When defect chalcopyrite HgAl$_{2}$Te$_{4}$ is calculated with r2SCAN+rVV10 and r2SCAN (remark: signs depend on the cell's orientation), the piezoelectric stress coefficient (e14) is 0.20 C/m², the piezoelectric stress coefficient (e15) is -0.05 C/m², the piezoelectric stress coefficient (e31) is -0.01 C/m² and the piezoelectric stress coefficient (e36) is 0.14 C/m².